formula & symmetry & system & theory & remark & substitution energy [eV] \\
\hline
Y12In3Al & P4/mmm & Zn substituting for In (site 2 of 2), 1 in 6 & HSE & doubtful: it includes the strain energy of another functional's geometry & 1.14 \\
HfS3Se5Sn3 & P3m1, #156 & substitutional chlorine impurity at the sulfur site (ClS) (site 3 of 3), 1 out of 9 & DFT-LDA & doubtful: it includes the strain energy of another functional's geometry & -0.41 \\